Within r2SCAN+rVV10, single Na atom on freestanding 1T-TiS₂ monolayer with one S vacancy in the top S layer (adsorbed from above) (remark: this method missed its lab check) is found to have a signed height from the midplane of the layer, positive above of 3.35 Å.
lone Zn atom on a substrate-free h-BN monolayer having a single vacancy at an N site (adsorbed from above) was studied in r2SCAN+rVV10 (remark: this method missed its lab check), where its signed height from the midplane of the layer, positive above equals 2.44 Å.
single Pd atom on free-standing monolayer 1H-WSe₂ with a V_WSe3 vacancy complex (one W and three neighbouring Se, cut from the upper face) (at the minimum-energy position) was studied in r2SCAN+rVV10, where its signed height from the midplane of the layer, positive above equals -0.45 Å, its net atomic charge of Pd from Bader analysis equals -0.10 e, its m_Hirshfeld(Pd) equals 0.00 μB, its spin moment of the whole cell (N↑ − N↓) equals 0 μB, its shortest Pd-Se distance equals 2.43 Å and its shortest Pd-W distance equals 2.95 Å.
single Cs atom on freestanding monolayer 1H-MoS₂ with an O_S substitutional defect in the upper face (adsorbed from above) was studied in r2SCAN+rVV10 (remark: this method missed its lab check), where its signed height from the midplane of the layer, positive above equals 3.84 Å.
Within r2SCAN+rVV10, Ir/1H-MoSe₂ monolayer with one upper-face Se monovacancy (one Ir atom, no substrate) (adsorbed from above) (remark: this method missed its lab check) is found to have a signed height from the midplane of the layer, positive above of 1.60 Å.
Within r2SCAN+rVV10, one cesium atom on an unsupported hexagonal BN monolayer with a 21.8° tilt boundary of five- and seven-membered rings, with B-B bonds (adsorbed from above) (remark: this method missed its lab check) is found to have a signed height from the midplane of the layer, positive above of 2.96 Å.
Within r2SCAN+rVV10, Li/1H-MoTe₂ monolayer with one upper-face Te monovacancy (one Li atom, no substrate) (adsorption site on approach from below) (remark: this method missed its lab check) is found to have a signed height from the midplane of the layer, positive above of -3.42 Å.
one Ti atom on free-standing monolayer 1H-MoS2 with two neighbouring S vacancies in the upper face (at the transition state for passing through) was studied in r2SCAN+rVV10, where its signed height from the midplane of the layer, positive above equals 0.33 Å, its net atomic charge of Ti from Bader analysis equals 1.36 e, its m_Hirshfeld(Ti) equals 0.08 μB, its spin moment of the whole cell (N↑ − N↓) equals 0 μB, its shortest Ti-S distance equals 2.33 Å and its shortest Ti-Mo distance equals 2.42 Å.
Within r2SCAN+rVV10, one Rh atom on free-standing monolayer h-BN with a Stone-Wales defect (at its deepest site) (remark: the atom heals the defect) is found to have a signed height from the midplane of the layer, positive above of -1.97 Å, a net atomic charge of Rh from Bader analysis of 0.12 e, a m_Hirshfeld(Rh) of 0.94 μB, a spin moment of the whole cell (N↑ − N↓) of 1 μB, a shortest Rh-N distance of 2.12 Å and a shortest Rh-B distance of 2.28 Å.
Within r2SCAN+rVV10, one manganese atom on an unsupported hexagonal BN monolayer with a 21.8° tilt boundary of five- and seven-membered rings, with B-B bonds (adsorption site on approach from below) (remark: this method missed its lab check) is found to have a signed height from the midplane of the layer, positive above of -1.88 Å.
Within r2SCAN+rVV10, single Ga atom on freestanding monolayer 1H-MoS₂ with an O_S substitutional defect in the upper face (adsorbed from above) (remark: this method missed its lab check) is found to have a signed height from the midplane of the layer, positive above of 3.00 Å.
one Ni atom on free-standing monolayer 1T-HfSe2 with one Se vacancy in the upper face (where it lands from above) was studied in r2SCAN+rVV10 (remark: this method missed its lab check), where its signed height from the midplane of the layer, positive above equals 1.40 Å.